DFT results

Task: estimate the PBEsol on rescaled r2SCAN geometries result for Cl bound to the C vacancy in HfC in Fm-3m (nearest neighbors of Cl: 6 Hf) (remark: not checked against measurements).
Answer: ZPE-uncorrected E_bind(Cl_i–vacancy) with attraction taken as positive 5.15 eV and trapping energy of interstitial chlorine at the vacancy (positive if trapping is favourable, including r2SCAN zero-point energy) 5.14 eV